rev-vdW-DF2 gives the band of the Si-H stretch of SiH2 bonded to C and Si (2 modes per cell) at the reacting site after the step SiH3CH3(g) → SiH2CH3* + H* (at two bonded surface atoms (bare Si and bare Si)) on H/Si(110) (H-capped everywhere but the reacting site) (1.3 nm² cell) (remark: not checked against measurements; the product may have lower forms) an IIR per cell (E ⊥ surface) of 3.5 km/mol. PBEsol predicts that the band of the O-H stretch of hydrogen-bonded OH bonded to Si (the lower in wavenumber of 2 such; one mode per cell) at the reacting site after the step O-H* + Hf(MeCp)2Me(OMe) → O-Hf(MeCp)2(OMe)* + CH4 on α-cristobalite SiO2(101) with a single-silanol density of 4.9 nm⁻² (1.6 nm² cell) (remark: not checked against measurements; the product may have lower forms) has an IIR per cell (E ⊥ surface) of 1.6 km/mol. r²SCAN+rVV10 predicts that the band of the bend of OH bonded to two Al (mixed with the Al-O stretch of OH bonded to two Al; the 5th highest in wavenumber of 5 such; 2 modes per cell) at the reacting site after the step O-H* + MoCl5 → O-MoCl4* + HCl on hydroxylated α-Al2O3(0001) with a bridging OH density of 15.3 nm⁻² (1.4 nm² cell) (remark: not checked against measurements; the product may have lower forms; less sure, as it couples to atoms that were held) has an IIR per cell (E ⊥ surface) of 22 km/mol. PBEsol gives the band of the N-H stretch of hydrogen-bonded NH bonded to two Si (one mode per cell) at the reacting site after the step N-HfCl3* + NH3 → N-HfCl2(NH2)* + HCl (earlier: HfCl4 binds at N-H and loses Cl as HCl) on β-Si3N4(0001) with 6.0 NH2/nm² and 6.0 NH/nm² (1.5 nm² cell) (remark: not checked against measurements; the product may have lower forms; rough, from few k-points) an IIR per cell (in-plane, x + y) of 1700 km/mol.